According to r²SCAN+rVV10, the reaction CoCp(CO)2 → C7H4CoO2* + H* (by C-H scission; CoCp(CO)2 = dicarbonyl(cyclopentadienyl)cobalt) on pristine Cu(111) (0.88 nm² cell) has a Bader partial charge on the reacting C atom in the transition-state structure of -0.30 e and a Bader partial charge on the reacting H atom in the transition-state structure of -0.06 e.